SevenNet-l3i5 (machine-learned potential) gives strontium hafnium tin oxide (Sr2HfSnO6) (No. 87) (remark: doubtful: the cell and its end members may not have kept one structure) an energy of mixing ΔE_mix (reference states: SrSnO3 and SrHfO3, both in space group I4/mcm) of -14.66 meV atom⁻¹.